Computed values

Formula & Symmetry & System & Theory & Result \\
\hline
InZn & I41/amd & on the lattice of InSn & r²SCAN & resistivity times mean free path, ρλ (in the basal plane) 7.909 10⁻¹⁶ Ω m²; resistivity times mean free path, ρλ (along c) 9.841 10⁻¹⁶ Ω m² \\
molybdenum monoarsenide (MoAs) & P$\bar{6}$m2, hexagonal & -3% uniaxial strain along [0001] & GGA-PBEsol & resistivity times mean free path, ρλ (in the basal plane) 13.26 10⁻¹⁶ Ω m²; resistivity times mean free path, ρλ (along c) 9.756 10⁻¹⁶ Ω m²; energy relative to the unstrained cell 14.08 meV/atom; uniaxial stress, positive in tension -9.511 GPa \\